Q: What does r2SCAN give for silver gold antimonide (AgAu<sub>2</sub>Sb) (R-3m) (under 4.5 GPa pressure)?
A: The D(E) averaged from about 0.2 eV below to about 0.2 eV above E<sub>F</sub> is 0.368 states/eV per atom.

Q: What does PBE give for Au2CuSn (P21/m)?
A: The D(E) averaged from about 0.2 eV below to about 0.2 eV above E<sub>F</sub> is 0.283 states/eV per atom.

Q: What does PBEsol give for ZnCo2Ge (Fm-3m) (on the lattice of FeCo2Ge)?
A: The D(E) averaged from about 0.2 eV below to about 0.2 eV above E<sub>F</sub> is 0.656 states/eV per atom, the avg. Fermi velocity v<sub>F</sub> is 2.570 10⁵ m/s and the largest single-site spin moment (m<sub>max</sub>) is 0.000 μB.

Q: What does PBEsol give for IrO<sub>2</sub> (iridium oxide) (P4<sub>2</sub>/mnm)?
A: The D(E) averaged from about 0.2 eV below to about 0.2 eV above E<sub>F</sub> is 0.466 states/eV per atom.

Task: estimate the PBEsol result for IrNiGeSi (Pmn21).
Answer: D(E) averaged from about 0.2 eV below to about 0.2 eV above E<sub>F</sub> 0.182 states/eV per atom

Task: estimate the LDA result for strontium zinc germanide (SrZn<sub>2</sub>Ge<sub>2</sub>) (I4/mmm).
Answer: D(E) averaged from about 0.2 eV below to about 0.2 eV above E<sub>F</sub> 0.237 states/eV per atom

Task: estimate the LDA result for zinc-blende niobium nitride.
Answer: D(E) averaged from about 0.2 eV below to about 0.2 eV above E<sub>F</sub> 0.663 states/eV per atom

Q: What does LDA give for NbSe<sub>2</sub>Ta<sub>2</sub>Te<sub>4</sub> (Cm) (uniaxial [001] strain of +1.5%)?
A: The D(E) averaged from about 0.2 eV below to about 0.2 eV above E<sub>F</sub> is 0.342 states/eV per atom.